Computed values

When ReAl6 (space group Cmcm, #63) (Al-rich by 0.2 at.%) is calculated with r²SCAN + dilute-defect thermodynamics (remark: this method missed its lab check on diffusion in compounds; a lower path may exist), the effective diffusion activation energy Ea at 300 °C, Re self-interstitial mechanism, a direction, sum of formation and migration energies is 5.06 eV.